Simulation summary

compound; case; theory; remark; harmonic vibrational frequency of the band's lowest mode [cm⁻¹]; highest harmonic frequency in the band [cm⁻¹]
α-cristobalite SiO2(101) with 4.9 single silanols per nm²; band of the symmetric C-H stretch of CH3 bonded to N (6 modes per cell) at the reacting site after the step Mg-O-H* + Hf(NMe2)4 → Mg-O-Hf(NMe2)3* + HNMe2 (earlier: MgCp2 binds at O-H and loses Cp as CpH, then H2O replaces the grafted group's Cp with OH, releasing CpH), 1.6 nm² cell; r2SCAN+rVV10; "such values missed their lab check in r2SCAN+rVV10; the product may have lower forms"; 2929; 2952